Simulation summary

2H-SiC (P63mc), temperature: 300 | Boltzmann equation in the hybrid HSE06 | mean lattice thermal conductivity at 300 K by the Boltzmann equation in HSE06 530.17 W/(m K) | lattice thermal conductivity in its worst direction at 300 K by the Boltzmann equation in HSE06 481.89 W/(m K) | ratio of the best direction's lattice thermal conductivity to the worst's at 300 K by the Boltzmann equation in HSE06 1.15 | mean width of the phonons, as a share of their frequency, at 300 K by the Boltzmann equation in HSE06 0.13 % | share of the lattice thermal conductivity that is tunnelling between modes at 300 K by the Boltzmann equation in HSE06 0.01 % [measured: SiC (hexagonal (listed as wurtzite), P63mc): thermal conductivity = 4.9 W/(cm K)]
FHf$_{4}$In$_{2}$N$_{8}$Na$_{3}$ (P-3m1), temperature: 300 | Boltzmann equation in the hybrid HSE06 | mean lattice thermal conductivity at 300 K by the Boltzmann equation in HSE06 9.65 W/(m K) | lattice thermal conductivity in HSE06 at 300 K in the worst direction 2.02 W/(m K) | ratio of the lattice thermal conductivity in HSE06 at 300 K in the best direction to that in the worst 6.7 | mean width of the phonons, as a share of their frequency, in HSE06 at 300 K 2.0 % | share of the lattice thermal conductivity that is tunnelling between modes at 300 K by the Boltzmann equation in HSE06 3.94 %